DFT results

Crystal; Symmetry; Method; Remark; Average κ_L at 300 K (isotopically pure) [W/(m K)]
zinc-blende ZnS; -; DFT (PBEsol); -; 47.96
MgCN2; R-3m; DFT (PBEsol); doubtful: two programs disagree under PBEsol; 24.30